According to r2SCAN+rVV10, MoCl5 adsorbed on a full inhibitor layer of bis(dimethylamino)dimethylsilane (bound by SiMe2(NMe2)2 + H* → SiC4H12N* + C2H7N; 0.7 per nm²) on SiOCH model surface of methylated a-SiO₂ (2.8 Si-CH₃/nm², 1.4 OH/nm²) (simulation cell cross-section 1.45 nm²) (remark: one patch of a glass that a learned potential made; the adsorbed precursor is ionized, so this holds only at about one per cell; the slab may have a lower form) has a shortest distance from the molecule's Cl to an inhibitor's H of 2.60 Å, a height of the precursor's Mo above the undisturbed layer's top heavy atom of -0.7 Å and a net Bader charge of the adsorbed molecule of -0.43 e.